First-principles data

We ran r2SCAN+rVV10 on InGaSe3 in Cmc21 and found that its electron effective mass m* is 0.16 m0.
When LiLa4CuO8 in Cmmm is calculated with GW (G₀W₀@r2SCAN), the theoretical band gap E_g is 2.68 eV.
When RbAuNpS3 in Cmcm is calculated with r2SCAN+rVV10, the net spin moment is 0.50 Bohr magnetons per atom.
When Sc2MgCoC in P4/mmm is calculated with DFT (r2SCAN), the density of states at the Fermi energy is 0.41 per eV per atom.